Simulation summary

amorphous InGaZnO_x (In/Ga/Zn molar ratio 3/1/2), O atom (bonded to 2 In, 1 Ga and 1 Zn; 3.84 Å from the defect) at an O vacancy holding one H (charge -1; as H on metal; the missing O was bonded to 1 In and 3 Zn; nearest metals Zn at 1.7 Å, Zn at 1.9 Å, In at 2.0 Å, Zn at 2.1 Å and Zn at 3.3 Å) | HSE06 on r2SCAN geometries (remark: such values missed their lab check; a learned potential made the glass; it may ionize in a larger cell; metals trap two of the electrons, and in HSE06 such forms are almost never as stable as charge +1) | NQCC C_Q for ¹⁷O 3.06 MHz
amorphous InGaZnO_x (In/Ga/Zn molar ratio 3/2/1), O atom (bonded to 1 Ga and 2 Zn at 1.84 to 1.92 Å), quenched, defect-free, sample ID 4 | HSE06 on r2SCAN geometries (remark: such values missed their lab check; a learned potential made the glass) | NQCC C_Q for ¹⁷O 5.49 MHz
amorphous InGaZnO_x (In/Ga/Zn molar ratio 2/3/1), O atom (bonded to 1 In and 2 Ga; 2.63 Å from the defect) at an O vacancy (charge +2; the missing O was bonded to 2 In and 1 Ga; nearest metals In at 1.7 Å, Ga at 2.1 Å, In at 2.5 Å, Ga at 2.8 Å and Zn at 3.0 Å) | LAK on r2SCAN geometries (remark: such values missed their lab check; a learned potential made the glass; includes a lasting rearrangement of the glass) | NQCC C_Q for ¹⁷O 5.19 MHz
amorphous Ga-Zn oxide (Ga:Zn = 2:1), O atom (bonded to 2 Ga and 1 Zn; 2.60 Å from the defect) at an O vacancy with one H 3.6 Å away (charge -1; as H on metal; the missing O was bonded to 2 Ga and 1 Zn; the metals nearest to the vacant site are Ga at 1.5 Å, Ga at 1.6 Å, Zn at 2.1 Å, Ga at 3.2 Å and Ga at 3.2 Å) | DFT (r2SCAN) (remark: such values missed their lab check; a learned potential made the glass; metals trap two of the electrons; includes a lasting rearrangement of the glass) | NQCC C_Q for ¹⁷O 5.56 MHz | asymmetry parameter η of the electric field gradient tensor 0.39
amorphous InZnO_x (In/Zn = 1/3), O atom (bonded to 1 In and 3 Zn at 1.94 to 2.11 Å), quenched, defect-free, sample ID 6 | DFT (r2SCAN) (remark: such values missed their lab check; a learned potential made the glass) | NQCC C_Q for ¹⁷O 2.08 MHz | asymmetry parameter η of the electric field gradient tensor 0.65
a-InGaZnO4 (cooling rate 3 K/ps), O atom (bonded to 2 In and 1 Ga; 2.82 Å from the defect) at an O vacancy holding one H (charge -1; as H on metal; the missing O was bonded to 3 Ga; nearest metals Ga at 1.7 Å, Ga at 2.0 Å, Ga at 2.2 Å, Ga at 3.0 Å and Zn at 3.3 Å) | DFT (r2SCAN) (remark: such values missed their lab check; a learned potential made the glass; metals trap two of the electrons, and in HSE06 such forms are almost never as stable as charge +1) | NQCC C_Q for ¹⁷O -4.36 MHz | asymmetry parameter η of the electric field gradient tensor 0.80
amorphous Ga-Zn oxide (Ga:Zn = 1:5), O atom (bonded to 4 Zn at 1.96 to 2.07 Å), defect-free, quenched sample 4 | HSE06 on r2SCAN geometries (remark: such values missed their lab check; a learned potential made the glass) | NQCC C_Q for ¹⁷O 1.84 MHz
amorphous InGaZnO_x (In/Ga/Zn molar ratio 10/1/1), O atom (bonded to 4 In; 2.50 Å from the defect) at an O vacancy (charge +2; the missing O was bonded to 4 In; nearest metals In at 2.1 Å, In at 2.2 Å, In at 2.5 Å, In at 2.7 Å and In at 3.0 Å) | DFT (r2SCAN) (remark: such values missed their lab check; a learned potential made the glass; includes a lasting rearrangement of the glass) | NQCC C_Q for ¹⁷O -0.99 MHz | asymmetry parameter η of the electric field gradient tensor 0.84
amorphous InGaZnO_x (In/Ga/Zn molar ratio 1/3/6), O atom (bonded to 1 Ga and 2 Zn; 3.51 Å from the defect) at an O vacancy (charge 0; the missing O was bonded to 4 Zn; nearest metals Zn at 1.6 Å, Zn at 1.8 Å, Zn at 1.8 Å, Zn at 2.9 Å and Zn at 3.1 Å) | HSE06 on r2SCAN geometries (remark: such values missed their lab check; a learned potential made the glass) | NQCC C_Q for ¹⁷O -3.00 MHz
amorphous In-Zn oxide (In:Zn = 1:2), O atom (bonded to 2 In and 2 Zn; 3.08 Å from the defect) at an O vacancy with one H 2.9 Å away (charge -1; as H on metal; the missing O was bonded to 4 Zn; the metals nearest to the vacant site are Zn at 1.5 Å, Zn at 1.6 Å, Zn at 1.8 Å, Zn at 2.3 Å and Zn at 3.2 Å) | HSE06 on r2SCAN geometries (remark: such values missed their lab check; a learned potential made the glass; it may ionize in a larger cell; metals trap two of the electrons, and in HSE06 such forms are almost never as stable as charge +1; the sign means little, as η is near 1) | NQCC C_Q for ¹⁷O 2.10 MHz
amorphous InGaZnO_x (In/Ga/Zn molar ratio 1/1/4), O atom (bonded to 2 In and 1 Zn; 2.96 Å from the defect) at an O vacancy with one H 3.6 Å away (charge -1; as H on metal; the missing O was bonded to 2 In and 2 Zn; the metals nearest to the vacant site are In at 1.8 Å, In at 2.1 Å, Zn at 2.3 Å, Zn at 2.4 Å and In at 3.5 Å) | LAK on r2SCAN geometries (remark: such values missed their lab check; a learned potential made the glass; it may ionize in a larger cell; metals trap two of the electrons, and in HSE06 such forms are almost never as stable as charge +1) | NQCC C_Q for ¹⁷O 4.93 MHz
amorphous In-Ga-Zn oxide (In:Ga:Zn = 1:4:1), O atom (bonded to 3 Ga; 3.41 Å from the defect) at interstitial H (charge +1; as a hydroxyl; nearest metals Ga at 2.3 Å, Ga at 2.4 Å, Ga at 2.7 Å, Ga at 3.0 Å and Ga at 3.0 Å) | DFT (r2SCAN) (remark: such values missed their lab check; a learned potential made the glass) | NQCC C_Q for ¹⁷O 6.42 MHz | asymmetry parameter η of the electric field gradient tensor 0.17
amorphous Ga-Zn oxide (Ga:Zn = 1:1), O atom (bonded to 4 Zn at 1.89 to 2.03 Å), defect-free, quenched sample 3 | HSE06 on r2SCAN geometries (remark: such values missed their lab check; a learned potential made the glass) | NQCC C_Q for ¹⁷O -1.49 MHz
amorphous InZnO_x (In/Zn = 1/1), O atom (bonded to 2 In and 1 Zn; 2.79 Å from the defect) at an O vacancy holding two H (charge 0; as two H on metals; the missing O was bonded to 3 In; nearest metals In at 1.9 Å, In at 2.3 Å, In at 2.4 Å, Zn at 3.2 Å and Zn at 3.3 Å) | HSE06 on r2SCAN geometries (remark: such values missed their lab check; a learned potential made the glass; includes a lasting rearrangement of the glass) | NQCC C_Q for ¹⁷O 5.49 MHz
amorphous InGaO_x (In/Ga = 3/1), O atom (bonded to 1 In and 2 Ga; 2.67 Å from the defect) at an O vacancy holding one H (charge +1; as H on metal; the missing O was bonded to 3 In and 1 Ga; nearest metals In at 2.0 Å, In at 2.1 Å, Ga at 2.1 Å, In at 2.7 Å and Ga at 3.7 Å) | LAK on r2SCAN geometries (remark: such values missed their lab check; a learned potential made the glass) | NQCC C_Q for ¹⁷O 5.00 MHz
amorphous InZnO_x (In/Zn = 1/5), O atom (bonded to 1 In and 3 Zn; 1.71 Å from the defect) at interstitial H (charge +1; as a hydroxyl; nearest metals Zn at 2.4 Å, Zn at 2.4 Å, Zn at 2.5 Å, In at 2.7 Å and Zn at 2.7 Å) | LAK on r2SCAN geometries (remark: such values missed their lab check; a learned potential made the glass) | NQCC C_Q for ¹⁷O -2.56 MHz